First-principles data

Compound; Space group; Case; Method; Remark; Result
β-Ga2O3; C2/m; vacancy of O next to a vacancy of O, on the O site with 3 Ga neighbours at a mean 1.87 Å and the O site with 3 Ga neighbours at a mean 1.87 Å, net spin 1 μB at charge +1 and 0 μB at charge 0, in a metastable form at charge +1; DD-r²SCAN; "one charge is never the lowest (negative U); such values missed their lab check"; "reorganisation energy λ for q = +1, starting at the q = 0 equilibrium geometry 1.35 eV; electron–phonon coupling strength (Huang–Rhys factor) in charge state +1, from the geometry of charge state 0 44; effective vibrational energy ħΩ of the charge +1 state along the +1/0 configuration coordinate 26 meV; reorganisation energy λ for q = 0, starting at the q = +1 equilibrium geometry 1.50 eV; electron–phonon coupling strength (Huang–Rhys factor) in charge state 0, from the geometry of charge state +1 41; effective vibrational energy ħΩ of the charge 0 state along the +1/0 configuration coordinate 32 meV"
tetragonal YCoIn5; #123; r2SCAN structure; r²SCAN with spin–orbit coupling + Boltzmann transport with a constant mean free path; not checked against measurements; "transverse ordinary magnetoresistance Δρ/ρ0 (three-axis mean, B × mean free path = 100 T·nm) 1.5 %; transverse ordinary magnetoresistance Δρ/ρ0 (three-axis mean, B × mean free path = 1000 T·nm) 40 %; longitudinal orbital magnetoresistance Δρ/ρ at Bℓ = 100 T nm, averaged over three axes 0.39 %; longitudinal orbital magnetoresistance Δρ/ρ at Bℓ = 1000 T nm, averaged over three axes 9.0 %"
gas-phase dissociative ionization e⁻ + ZnMe(OSiH3) → Zn(OSiH3)⁺ + CH3 + 2 e⁻; -; -; PBE0-D3(BJ)//ωB97X-D3(BJ); not checked against measurements; 0 K thermochemical threshold energy 11.95 eV
hydrogenated amorphous silicon carbonitride (a-SiCN:H, 39 at.% H, Si36N22C28H54 cell); -; reaction Si-H + H2O → Si-OH + H2 of one molecule with one Si-H bond, mean over 3 typical bonds; r²SCAN on r²SCAN+rVV10 geometries; "the same calculation in r2SCAN+rVV10 missed its lab check on reaction energies; the glass is a bond-switching model"; ΔEr (free gas + empty glass → reacted glass + free gaseous byproduct, < 0 if favorable) -0.96 eV
gas-phase protolysis WH2Cp2 + HI → WHCp2I + H2; -; -; transition-state theory with Eckart tunneling on PW6B95-D3(BJ)//ωB97X-D3(BJ); the same calculation in ωB97M-V missed its lab check on rates; "log10 k at 100 °C (high-pressure limit, k in cm³ molecule⁻¹ s⁻¹) -23.5; log10 k at 200 °C (high-pressure limit, k in cm³ molecule⁻¹ s⁻¹) -21.2; log10 k at 300 °C (high-pressure limit, k in cm³ molecule⁻¹ s⁻¹) -19.8; log10 k at 400 °C (high-pressure limit, k in cm³ molecule⁻¹ s⁻¹) -18.7"
amorphous InGaZnO4 with a low mass density of 5.53 g cm⁻³; -; "O atom (bonded to 1 In, 1 Ga and 2 Zn; 3.89 Å from the defect) at an O vacancy (charge +2; the missing O was bonded to 3 In and 1 Zn; nearest metals In at 2.2 Å, In at 2.4 Å, In at 2.8 Å, In at 3.3 Å and Zn at 3.5 Å)"; LAK on r²SCAN geometries; "such values missed their lab check; a learned potential made the glass; includes a lasting rearrangement of the glass"; C_Q(¹⁷O) 3.88 MHz
amorphous mixed oxide of indium, gallium and zinc in the atomic proportions 1:1:2; -; "O atom (neighbours Ga at 1.89 Å (which has 4 O), Zn at 1.97 Å (5 O), Zn at 2.06 Å (4 O), In at 2.63 Å (6 O); 2.02 Å from the defect) at an O vacancy (charge +2; the missing O was bonded to 2 In and 2 Zn; nearest metals Zn at 2.0 Å, In at 2.4 Å, In at 2.4 Å, Zn at 3.0 Å and Ga at 3.4 Å)"; HSE06 ΔSCF on r²SCAN geometries; "not checked against measurements; a learned potential made the glass; includes a lasting rearrangement of the glass; without the cell's charged background, about 0.2 eV higher per unit of positive charge"; O 1s chemical shift in binding energy, referenced to the average of all O sites in the defect-free film 0.19 eV
MoP; P-6m2; free-standing 0.96 nm diameter [0001] nanowire, 16 atoms per repeat, as Mo8P8; r2SCAN; "this method missed its lab check on elements' work functions; magnetic here, unlike the bulk, perhaps spuriously"; Φ 4.36 eV
cyclo[C(CH2CH3)(SiI)CHCHCHCH]* → cyclo[C(CH2CH3)(Si)CHCHCHCH]* + I* on the Si-terminated (111) surface of CoSi2; -; -; optB88-vdW//rev-vdW-DF2; not checked against measurements; surface reaction energy ΔE, each adsorbate in its own cell -0.22 eV
reaction Mo(N(CH3)2)* → Mo* + N(CH3)2* on Si-terminated tetragonal MoSi2(112); -; -; r²SCAN+rVV10//rev-vdW-DF2; this method puts whole depositions too far uphill; surface reaction energy ΔE, each adsorbate in its own cell 0.36 eV
amorphous WO3 with an OH density of 4.1 nm⁻², as a model of native W oxide; -; "reaction O-H* + HfCl4 → O-HfCl3* + HCl at a full inhibitor layer of acetic acid (bound by AcOH + OH* → C2H3O2* + H2O; 3.4 per nm²), 1.46 nm² cell"; optB88-vdW//r²SCAN+rVV10; "not checked against measurements; one patch of a glass that a learned potential made"; "E(adsorbed products) − E(separated reactants) -0.78 eV; reaction energy to the fully separated products, referenced to the separated reactants -0.42 eV"
a single Mo adatom on Mo(110) with Au in a quarter of its top layer; -; -; PBEsol; "not checked against measurements; the adatom is metastable, as it's lower once it enters or rearranges the surface; the added element's arrangement is assumed"; "activation energy for adatom hopping along the easiest direction 1.419 eV; exchange diffusion barrier with a surface atom 0.947 eV"
4H-SiC(0001), with one OH on each top Si atom; -; reaction O-H* + MoO2Cl2 → O-MoO2Cl* + HCl (first ligand exchange), 0.98 nm² cell; r²SCAN+rVV10; "not checked against measurements; on the hexagonally stacked one of this polytype's two terraces"; "adsorption energy before reaction (negative if bound) -0.45 eV; reaction energy with both reactants and products at infinite separation -0.32 eV; E(separated products, best site found) − E(separated reactants) -0.40 eV; pre-desorption reaction energy, from separated reactants to adsorbed products -0.66 eV; product desorption energy 0.34 eV"
isolated neutral Na–W diatomic system; -; lowest electronic state found, spin-unrestricted; scalar-relativistic LDA; unlike r2SCAN's; "number of spin-up minus spin-down electrons with the atoms 0.6 Å apart 1; number of spin-up minus spin-down electrons with the atoms 1.1 Å apart 1; number of spin-up minus spin-down electrons with the atoms 1.6 Å apart 3"
a Si dangling bond (backed by three C) near the interface of SiO2 on the polar faces of 4H-SiC; -; 0.8 Å into the 4H-SiC from interface 1, the Si face, (0001), of 4H-SiC against SiO2, total charge 0, reaction: Si• + H2 → Si-H + H; LC-ωPBE; "one path at one site in one model; the released atom ends up bonded, not free; the same calculation in HSE06 missed its lab check"; "energy barrier from the initial state to the transition state 1.07 eV; reverse energy barrier 2.48 eV; reaction energy (negative = exothermic) -1.42 eV"
TaHBr4···AlH2Br product complex formed by gas-phase ligand exchange between TaBr5 and AlH3; -; singlet; ωB97X-D3(BJ); -; "r(Ta–Br) of the scissile bond 4.60 Å; Mayer bond order for the tantalum–bromine bond that undergoes cleavage in the reaction 0.00; r(Al–H) of the scissile bond 2.30 Å; Mayer bond order for the aluminum–hydrogen bond that undergoes cleavage in the reaction 0.06; Ta–H separation for the bond created by the reaction 1.75 Å; Mayer bond order for the tantalum–hydrogen bond established in the course of the reaction 0.87"